r2SCAN+rVV10 predicts that a loss peak (mostly the O-H stretch of weakly hydrogen-bonded OH bonded to Si) in the infrared difference spectrum (after less before, reacting groups only, field normal to the surface, 20 cm-1 line width) of the step O-SiMe3* + AlMe2(OiPr) → O-AlMe(OiPr)* + SiMe4 (earlier: SiMe3(NMe2) binds at O-H and loses NMe2 as HNMe2) on hydroxylated (101) face of α-cristobalite SiO<sub>2</sub> with 4.9 OH nm⁻² present as single silanols (in-plane cell area of 1.6 nm²) (remark: such values missed their lab check in r2SCAN+rVV10; the product may have lower forms) has a vibrational frequency in the harmonic approximation of 3695 cm-1.